Simulation summary

compound & system & functional & remark & electric quadrupole coupling constant C_Q of the O-17 nucleus [MHz] \\
\hline
low-density amorphous InGaZnO$_{4}$ (5.24 g/cm³) & O atom (bonded to 1 In, 2 Ga and 1 Zn at 1.85 to 2.34 Å), defect-free, quenched sample 3 & HSE06 on r2SCAN geometries & such values missed their lab check; a learned potential made the glass & 3.53 \\